PBEsol predicts that the (11-20) surface plane of Co4PtNi in P6/mmm (8.0 Å thick film) has a near-Fermi-level density of states (DOS, window half-width ≈ 0.2 eV) of 1.111 states/eV per atom, a degree of spin polarisation around E_F of -68.63 % and a maximum spin magnetic moment on a single atom of 1.887 Bohr magnetons.
LDA gives the (100) surface plane of AgSO4 in I-4 (5.9 Å thick film) a near-Fermi-level density of states (DOS, window half-width ≈ 0.2 eV) of 0.639 states/eV per atom.
rev-vdW-DF2 predicts that the (11-20) surface of MgGa in P-6m2 (6.3 Å film) (remark: doubtful) has a near-Fermi-level density of states (DOS, window half-width ≈ 0.2 eV) of 0.417 states/eV per atom.
r²SCAN+D3(BJ)-ATM gives the (010) surface plane of V4Pd in Fmmm (8.5 Å thick film) a near-Fermi-level density of states (DOS, window half-width ≈ 0.2 eV) of 1.103 states/eV per atom.